Simulation summary

formula	space group	system	method	remark	result
YHfTiIr2	I-4m2	193Ir Mössbauer spectrum	r2SCAN	-	Ir quadrupole splitting -2.65 mm/s; electric field gradient Vzz at Ir -17.1 ×10²¹ V/m²; asymmetry parameter η of the Ir EFG tensor 0.19
YCaB	Cmcm	-	r2SCAN	-	net spin moment 0.00 Bohr magnetons per atom
BeNa2B2O5	C2/c	B self-interstitial (B_i)	r2SCAN with HSE06 band edges	further charges may be stable	emission bandwidth at 300 K for hole capture by a center of charge 0 0.97 eV
BaPdP2O8	C2/m	Pd self-interstitial (Pd_i)	r2SCAN with HSE06 band edges	further charges may be stable	number of unpaired electrons per defect of charge 0 2
AuAg2CsS2	C2/m	-	r2SCAN+rVV10	-	electric field gradient Vzz at Au -49.5 ×10²¹ V/m²; asymmetry parameter η of the Au EFG tensor 0.08; size of the Au NMR quadrupolar coupling CQ 655 MHz; highest Au NQR frequency 328 MHz
amorphous Fe0.71B0.22C0.07	-	-	r2SCAN	a learned potential made the glass	Young's modulus 173.577 GPa
ZnHgCl2	I4/mcm	-	r2SCAN+rVV10 shifted to the HSE06 gap	-	refractive index at a wavelength of 589 nm 1.75
Pb2K2TeS2	C2/m	-	r2SCAN+rVV10 shifted to the HSE06 gap	-	direct-transition absorption coefficient α(589 nm) 5.6 per μm